Relaxed structures from a DFT study of a regular Hf-O bond near the interface of orthorhombic Hf0.5Zr0.5O2(100) on amorphous Al2O3

They can include metastable forms and reference structures, such as a clean host or a free molecule. Learned potentials proposed many of the starting structures, and made any amorphous part.

A reaction's end (Al54H2Hf25O182Zr25), relaxed in HSE06:
288
Lattice="11.3069 0 0 0.0483 11.343 0 0 0 24.4208" pbc="T T T"
O 6.207 1.596 0.072
O 3.624 8.166 0.124
O 7.538 8.683 0.137
O 4.491 10.779 0.113
O 1.375 3.393 0.151
O 4.714 4.488 0.223
O 8.635 6.103 0.171
O 10.09 10.067 0.404
O 9.038 2.187 0.523
O 11.148 6.455 0.51
O 1.826 10.991 0.518
Zr 6.429 11.105 0.936
Zr 1.916 1.646 1.123
Zr 8.869 4.234 1.129
Zr 4.151 6.376 1.054
Zr 11.111 8.305 1.233
Hf 5.542 3.033 1.447
Hf 1.079 5.06 1.405
Hf 9.886 0.612 1.549
Hf 7.562 7.201 1.512
Hf 3.257 9.726 1.465
O 3.783 1.828 1.801
O 8.166 10.962 1.969
O 10.647 4.067 2.083
O 1.544 8.611 2.079
O 5.928 6.184 2.243
O 9.457 7.915 2.421
O 0.425 1.139 2.485
O 7.306 3.41 2.533
O 2.798 5.641 2.515
O 5.098 10.208 2.47
O 6.06 1.215 2.693
O 3.861 7.996 2.737
O 1.63 3.398 2.775
O 8.368 5.658 2.798
O 10.566 10.281 2.879
O 0.387 6.42 3.09
O 7.111 8.542 3.106
O 2.659 10.943 3.119
O 9.409 1.772 3.217
O 4.886 3.947 3.205
Zr 4.356 0.629 3.716
Zr 8.803 9.649 3.704
Zr 11.152 2.889 3.769
Zr 2.117 7.424 3.783
Zr 6.593 5.12 3.855
Hf 7.568 1.832 4.062
Hf 3.08 4.077 4.103
Hf 9.891 6.358 4.067
Hf 5.336 8.644 4.082
Hf 0.813 10.891 4.097
O 3.199 2.019 4.626
O 7.742 11.114 4.63
O 10.031 4.334 4.673
O 5.47 6.611 4.711
O 0.97 8.86 4.658
O 0.163 1.278 5.121
O 2.429 5.819 5.117
O 9.231 8.092 5.084
O 4.703 10.385 5.113
O 6.954 3.523 5.168
O 5.819 1.289 5.365
O 1.328 3.541 5.403
O 8.109 5.818 5.38
O 3.572 8.114 5.38
O 10.391 10.362 5.442
O 8.856 2.024 5.823
O 4.364 4.294 5.833
O 11.147 6.571 5.801
O 6.643 8.858 5.795
O 2.107 11.09 5.828
Zr 1.962 1.779 6.395
Zr 8.758 4.071 6.405
Zr 4.237 6.355 6.4
Zr 11.018 8.623 6.395
Zr 6.519 10.894 6.382
Hf 9.988 0.608 6.718
Hf 5.503 2.864 6.734
Hf 0.971 5.137 6.717
Hf 7.767 7.412 6.702
Hf 3.269 9.69 6.732
O 3.79 1.72 7.303
O 10.587 3.989 7.314
O 6.085 6.261 7.26
O 1.542 8.589 7.302
O 8.321 10.827 7.314
O 0.464 1.11 7.728
O 7.268 3.405 7.748
O 2.738 5.661 7.703
O 9.53 7.946 7.754
O 5.057 10.197 7.782
O 6.152 1.144 8.031
O 1.623 3.381 8.048
O 8.454 5.66 7.988
O 3.904 7.947 7.995
O 10.652 10.196 8.032
O 0.39 6.297 8.44
O 7.178 8.512 8.442
O 9.418 1.772 8.48
O 4.918 3.968 8.49
O 2.701 10.809 8.487
Zr 4.4 0.566 9.037
Zr 11.127 2.849 9.044
Zr 6.638 5.144 9.01
Zr 2.127 7.378 8.993
Zr 8.855 9.707 9.072
Hf 9.884 6.397 9.334
Hf 0.839 10.809 9.292
Hf 7.617 1.84 9.41
Hf 3.116 3.974 9.363
Hf 5.397 8.548 9.392
O 5.384 6.511 9.83
O 0.953 8.811 9.92
O 3.219 1.948 9.951
O 10.148 4.382 10.033
O 7.73 11.163 9.976
O 2.448 5.709 10.236
O 0.214 1.181 10.3
O 7.077 3.584 10.334
O 9.3 8.116 10.408
O 8.098 5.866 10.549
O 4.753 10.307 10.486
O 3.525 8.025 10.645
O 10.313 10.435 10.625
O 5.751 1.338 10.706
O 1.335 3.446 10.701
O 6.797 8.873 10.99
O 11.133 6.646 11.131
O 8.926 2.027 11.158
O 4.375 4.212 11.239
O 2.121 10.914 11.18
Zr 1.88 1.544 11.538
Zr 4.089 6.248 11.64
Zr 11.056 8.761 11.638
Zr 8.655 4.139 11.662
Zr 6.516 10.827 11.677
Hf 0.783 5.075 11.772
Hf 7.875 7.396 11.959
Hf 3.375 9.503 12.089
Hf 10.014 0.608 12.178
Hf 5.323 2.697 12.233
O 5.904 6.819 12.322
O 10.529 4.148 12.677
O 8.445 10.665 12.709
O 3.409 1.956 12.786
O 2.307 5.825 12.755
O 1.484 8.494 12.788
O 0.387 1.648 12.934
O 7.099 3.361 12.952
O 8.326 5.684 13.102
O 9.678 8.063 13.122
O 5.189 9.715 13.13
O 11.125 10.347 13.098
O 6.109 0.872 13.179
O 3.792 7.634 13.381
O 7.381 8.237 13.838
O 9.423 2.014 13.899
Al 5.604 7.789 13.864
O 2.86 10.411 13.861
Al 10.971 2.992 13.986
Al 2.102 7.113 14.063
Al 8.689 9.483 14.079
O 1.402 3.702 14.204
O 4.421 3.742 14.203
Al 1.196 9.876 14.187
Al 2.934 2.787 14.287
Al 7.913 2.756 14.378
O 0.324 6.367 14.519
Al 7.665 5.767 14.743
Al 10.181 7.336 14.742
Al 6.464 0.303 14.793
O 5.913 6.071 14.77
Al 4.194 9.921 14.98
Al 4.475 5.16 15.212
O 1.652 8.425 15.288
O 7.843 10.558 15.263
O 8.018 4.166 15.436
O 2.777 5.823 15.387
O 10.064 9.033 15.381
O 6.998 1.8 15.479
Al 0.931 4.952 15.467
O 5.187 8.465 15.473
O 10.722 3.914 15.628
O 0.75 10.955 15.615
O 2.724 1.816 15.669
O 8.908 6.613 15.734
O 5.157 11.183 15.704
H 4.068 1.908 16.482
O 3.193 10.087 16.497
Al 1.747 0.711 16.572
Al 10.981 9.97 16.586
Al 9.285 4.013 16.686
O 4.458 4.888 16.978
Al 6.093 8.185 16.977
Al 2.237 8.717 16.953
Al 8.171 10.346 16.983
O 4.809 1.735 17.152
Al 7.191 2.006 17.201
O 8.995 2.334 17.255
O 1.176 5.241 17.253
O 7.842 8.662 17.315
O 6.639 6.516 17.416
O 9.786 10.932 17.438
Al 2.929 5.717 17.465
Al 4.415 11.128 17.471
O 0.492 1.371 17.703
Al 8.548 6.923 17.678
O 7.234 0.308 17.804
O 3.103 7.439 17.761
O 0.711 9.203 17.801
H 4.644 2.314 17.905
Al 5.954 4.952 17.94
O 5.326 9.469 17.87
O 2.739 0.524 18.029
O 6.567 3.348 18.035
O 8.947 5.122 18.009
Al 10.117 1.262 18.113
O 10.328 7.179 18.262
Al 0.218 5.885 18.61
O 4.994 0.096 19.196
Al 1.586 1.089 19.237
O 3.103 5.382 19.291
Al 0.049 8.371 19.312
Al 6.916 0.084 19.546
O 1.222 7.038 19.482
Al 4.97 9.383 19.576
O 10.165 2.112 19.716
O 1.634 2.868 19.729
O 5.82 5.029 19.702
O 7.967 6.85 19.733
O 10.829 4.755 19.768
Al 3.074 7.307 19.756
O 3.186 9.242 19.845
O 4.987 7.596 19.854
Al 9.018 5.173 19.959
O 0.498 11.193 20.013
O 8.727 0.17 20.12
O 9.83 8.919 20.148
O 4.42 2.82 20.183
Al 3.024 3.903 20.216
O 6.782 1.661 20.333
O 8.122 3.726 20.343
Al 0.037 3.212 20.394
Al 6.274 3.421 20.383
Al 6.277 6.556 20.357
O 6.478 9.965 20.395
Al 4.39 1.074 20.515
O 2.694 0.606 20.64
Al 8.579 1.986 20.629
Al 10.223 10.604 20.692
Al 2.04 10.257 20.782
O 0.818 8.95 20.996
Al 8.909 7.715 21.153
O 9.32 6.013 21.567
O 3.051 7.17 21.811
O 2.506 4.277 21.923
O 5.009 0.302 22.006
O 0.18 2.749 22.1
O 6.409 6.289 22.086
O 7.764 8.707 22.084
Al 6.332 10.28 22.131
O 6.147 3.542 22.222
O 8.695 2.076 22.41
O 0.479 6.349 22.443
Al 0.282 8.107 22.426
O 2.795 10.081 22.441
O 10.285 10.556 22.441
Al 2.139 5.894 22.638
O 5.311 8.895 22.605
Al 3.609 8.541 22.814
Al 1.762 2.963 22.899
O 9.883 7.979 22.925
Al 3.628 0.131 23.133
Al 6.606 7.784 23.144
Al 7.197 2.512 23.302
Al 10.063 6.003 23.294
O 2.731 1.608 23.407
Al 10.16 2.463 23.428
Al 6.046 4.994 23.384
Al 8.857 9.573 23.431
O 7.43 10.861 23.418
O 10.041 4.226 23.771
Al 0.248 10.668 23.832
O 0.821 8.933 23.851
O 11.149 1.085 24.221
O 7.127 3.95 24.405
O 2.438 5.817 24.367
O 5.935 6.676 24.351

A reaction's end (Al54H2Hf25O182Zr25), relaxed in HSE06:
288
Lattice="11.3069 0 0 0.0483 11.343 0 0 0 24.4208" pbc="T T T"
O 6.215 1.603 0.1
O 7.116 3.982 0.074
O 3.623 8.19 0.105
O 7.527 8.698 0.101
O 4.492 10.786 0.087
O 1.396 3.413 0.171
O 4.707 4.507 0.229
O 8.636 6.118 0.169
O 10.078 10.091 0.381
O 8.958 2.191 0.46
O 11.14 6.477 0.516
O 1.817 11.008 0.511
Zr 6.419 11.115 0.946
Zr 1.919 1.657 1.135
Zr 4.152 6.397 1.051
Zr 8.877 4.263 1.153
Zr 11.106 8.336 1.225
Hf 1.081 5.08 1.417
Hf 9.873 0.628 1.544
Hf 5.547 3.05 1.461
Hf 7.559 7.225 1.499
Hf 3.251 9.742 1.455
O 3.787 1.835 1.796
O 8.165 10.97 1.953
O 10.656 4.053 2.073
O 1.544 8.613 2.066
O 5.937 6.196 2.236
O 9.459 7.931 2.409
O 0.423 1.148 2.482
O 2.807 5.65 2.514
O 5.094 10.221 2.452
O 7.318 3.418 2.565
O 6.062 1.224 2.698
O 3.863 8.008 2.726
O 1.633 3.406 2.775
O 8.373 5.679 2.792
O 10.567 10.295 2.857
O 0.393 6.412 3.096
O 7.113 8.561 3.09
O 2.658 10.953 3.108
O 9.406 1.785 3.196
O 4.893 3.961 3.204
Zr 4.361 0.632 3.72
Zr 8.814 9.652 3.705
Zr 11.163 2.892 3.774
Zr 2.125 7.427 3.783
Zr 6.602 5.129 3.857
Hf 7.572 1.841 4.071
Hf 3.084 4.085 4.104
Hf 9.896 6.365 4.075
Hf 5.343 8.644 4.08
Hf 0.817 10.892 4.094
O 3.201 2.023 4.614
O 0.974 8.858 4.647
O 7.757 11.119 4.621
O 10.031 4.338 4.665
O 5.477 6.616 4.706
O 0.17 1.278 5.114
O 2.43 5.824 5.114
O 9.238 8.098 5.078
O 4.712 10.381 5.099
O 6.958 3.532 5.185
O 5.827 1.285 5.351
O 1.328 3.545 5.391
O 8.118 5.824 5.381
O 3.581 8.109 5.377
O 10.404 10.361 5.434
O 8.868 2.027 5.819
O 4.373 4.295 5.808
O 11.147 6.571 5.803
O 6.655 8.856 5.785
O 2.118 11.084 5.818
Zr 1.968 1.78 6.391
Zr 8.767 4.079 6.412
Zr 4.25 6.347 6.402
Zr 11.029 8.622 6.403
Zr 6.531 10.89 6.378
Hf 9.996 0.603 6.718
Hf 5.522 2.865 6.726
Hf 0.972 5.137 6.716
Hf 7.776 7.416 6.715
Hf 3.27 9.68 6.732
O 3.805 1.714 7.28
O 10.588 3.994 7.312
O 6.097 6.264 7.26
O 1.552 8.578 7.299
O 8.337 10.814 7.3
O 0.477 1.093 7.718
O 2.747 5.645 7.692
O 7.3 3.39 7.774
O 9.544 7.939 7.751
O 5.063 10.193 7.767
O 6.172 1.136 8.004
O 1.615 3.362 8.011
O 8.456 5.662 7.997
O 3.918 7.937 8.006
O 10.668 10.187 8.031
O 4.936 3.999 8.401
O 7.186 8.517 8.444
O 9.441 1.751 8.48
O 0.406 6.286 8.45
O 2.712 10.794 8.483
Zr 4.416 0.548 9.01
Zr 11.149 2.84 9.04
Zr 6.638 5.138 9.013
Zr 2.155 7.369 9.024
Zr 8.869 9.692 9.073
Hf 3.131 4.007 9.3
Hf 0.854 10.797 9.295
Hf 7.639 1.831 9.402
Hf 9.908 6.371 9.352
Hf 5.403 8.54 9.419
O 5.432 6.518 9.848
O 3.24 1.946 9.904
O 0.977 8.799 9.934
O 10.12 4.344 10.018
O 7.754 11.159 9.959
O 2.493 5.719 10.213
O 0.263 1.179 10.291
O 7.004 3.552 10.39
O 9.322 8.099 10.398
O 4.778 10.307 10.493
O 5.775 1.311 10.641
O 8.103 5.845 10.562
O 10.344 10.422 10.625
O 1.344 3.471 10.68
O 3.568 8.026 10.68
O 4.398 4.181 10.974
O 6.821 8.885 11.002
O 8.927 2.015 11.156
O 11.123 6.59 11.177
O 2.18 10.931 11.196
Zr 1.958 1.565 11.5
Zr 11.075 8.741 11.645
Zr 8.688 4.14 11.669
Zr 4.111 6.165 11.667
Zr 6.542 10.84 11.678
Hf 0.783 5.014 11.882
Hf 5.424 2.762 12.046
Hf 7.885 7.394 11.967
Hf 3.415 9.5 12.12
Hf 10.066 0.613 12.171
O 5.925 6.847 12.36
O 10.47 4.075 12.711
O 2.298 5.982 12.671
O 8.453 10.7 12.698
O 3.465 2.209 12.781
O 1.513 8.547 12.792
O 0.452 1.666 12.86
O 7.159 3.34 12.962
O 6.059 0.925 13.139
O 8.326 5.69 13.13
O 9.673 8.081 13.097
O 11.132 10.352 13.101
O 5.221 9.791 13.188
O 4.719 4.711 13.345
H 5.596 5.133 13.362
O 3.828 7.703 13.447
O 7.399 8.256 13.829
O 9.519 1.919 13.94
O 1.394 3.95 13.907
Al 5.638 7.816 13.906
O 2.869 10.448 13.903
Al 11.08 2.917 14.031
Al 2.126 7.16 14.04
Al 8.658 9.519 14.065
Al 1.201 9.889 14.194
Al 2.719 2.776 14.273
Al 8.012 2.702 14.355
O 0.297 6.402 14.468
Al 10.149 7.349 14.71
Al 6.36 0.343 14.773
Al 7.731 5.72 14.797
O 5.997 6.084 14.904
Al 4.191 9.952 15.022
O 4.122 3.29 15.249
Al 4.45 5.128 15.182
O 7.722 10.549 15.229
O 1.695 1.943 15.312
O 2.747 5.825 15.329
O 1.62 8.413 15.289
O 7.027 1.794 15.436
O 8.154 4.106 15.427
Al 0.958 5.021 15.409
O 9.985 9.03 15.37
O 5.257 8.543 15.505
O 10.836 3.891 15.63
O 0.708 10.849 15.661
O 4.977 0.027 15.773
O 8.941 6.599 15.762
H 4.17 2.939 16.142
Al 1.481 0.809 16.528
Al 10.926 9.891 16.603
O 3.212 9.986 16.554
Al 9.406 3.964 16.702
Al 8.144 10.321 16.924
O 4.453 5.071 16.998
Al 6.109 8.16 17.01
Al 2.183 8.679 16.953
Al 7.315 2.02 17.136
O 1.173 5.289 17.234
O 9.057 2.316 17.339
O 7.839 8.647 17.317
O 9.745 10.865 17.421
Al 2.915 5.744 17.5
O 6.675 6.497 17.486
Al 4.318 11.063 17.476
O 7.249 0.328 17.711
Al 8.555 6.897 17.679
O 2.774 0.787 17.76
O 0.371 1.281 17.821
O 6.364 3.256 17.756
O 3.067 7.454 17.805
O 0.686 9.175 17.827
Al 5.941 4.909 17.915
O 5.343 9.467 17.922
O 8.999 5.088 18.005
Al 10.001 1.118 18.327
O 10.315 7.179 18.28
Al 0.209 5.887 18.605
O 5.029 0.365 18.984
Al 1.62 1.122 19.161
O 3.098 5.391 19.322
Al 11.337 8.357 19.328
Al 6.851 0.159 19.419
O 1.202 7.028 19.51
Al 5 9.244 19.607
O 1.673 2.88 19.731
O 5.864 4.944 19.682
O 7.987 6.826 19.746
O 10.196 2.18 19.807
O 10.856 4.777 19.796
Al 3.044 7.283 19.781
O 8.839 0.242 19.888
O 4.999 7.508 19.869
O 3.227 9.234 19.862
Al 9.043 5.169 19.967
O 0.529 11.208 20.022
Al 3.047 3.92 20.249
O 9.82 8.93 20.158
O 6.822 1.661 20.342
O 8.099 3.744 20.323
Al 6.307 6.475 20.344
O 6.413 10.078 20.341
Al 4.418 1.111 20.447
O 4.443 2.866 20.359
Al 0.092 3.245 20.425
O 2.752 0.565 20.464
Al 6.267 3.407 20.527
Al 8.602 2.037 20.629
Al 10.252 10.612 20.67
Al 2.046 10.269 20.755
O 0.817 8.965 20.985
Al 8.903 7.715 21.162
O 9.319 6.011 21.587
O 3.028 7.204 21.809
O 2.508 4.324 21.94
O 4.985 0.324 21.957
O 7.729 8.732 22.032
O 0.227 2.788 22.13
O 6.403 6.271 22.085
Al 6.31 10.326 22.101
O 6.25 3.527 22.322
O 8.745 2.079 22.394
Al 0.265 8.13 22.416
O 2.777 10.132 22.42
O 10.261 10.598 22.417
O 0.465 6.376 22.453
O 5.29 8.918 22.544
Al 2.126 5.93 22.651
Al 3.587 8.585 22.802
Al 1.798 3.008 22.925
O 9.86 8.012 22.902
Al 3.641 0.163 23.119
Al 6.581 7.804 23.11
Al 10.062 6.014 23.304
O 2.735 1.625 23.387
Al 7.333 2.504 23.438
Al 10.193 2.486 23.413
Al 6.064 4.997 23.423
Al 8.835 9.6 23.409
O 7.418 10.887 23.385
O 10.04 4.236 23.786
O 0.808 8.962 23.832
Al 0.238 10.697 23.82
O 11.137 1.113 24.233
O 5.931 6.705 24.342
O 2.429 5.847 24.375
